We ran DD-r²SCANH on Cs2K2ZnSb2 (#166) and found that its theoretical E_gap is 2.09 eV.
We ran HSE06 on Sc3GaSe4Te2 (#5) and found that its theoretical E_gap is 0.64 eV.
We ran HSE06+D3(BJ) on CdI2-type silicon disulfide (#164) (+0.5% uniaxial strain along [11-20]) and found that its theoretical E_gap is 2.19 eV.
We ran HSE06 on K2Na2TiTe4 (#21) (-1% biaxial strain in the (100) plane) and found that its theoretical E_gap is 2.15 eV.